DFT results

| Formula | System | Theory | Remark | N$_{contacts}$/A for K(film)–V(electrode) [per nm²] | Closest K(film)···V(electrode) contact [Å] | Average K(film)–V(electrode) contact distance [Å] | N$_{contacts}$/A for K(film)–Sr(electrode) [per nm²] | Closest K(film)···Sr(electrode) contact [Å] | Average K(film)–Sr(electrode) contact distance [Å] |
|---|---|---|---|---|---|---|---|---|---|
| a shorted capacitor of tetragonal (P4mm) KNbO3 (001) between VO2-ended SrVO3(001) electrodes | 17 cation planes thick, ending in KO, cubic perovskite SrVO3 strained to fit the film, abrupt single-domain model, at the interface that the polarization points away from | r2SCAN+rVV10 | not checked against measurements | 25.4 | 3.34 | 3.34 | 6.3 | 3.68 | 3.68 |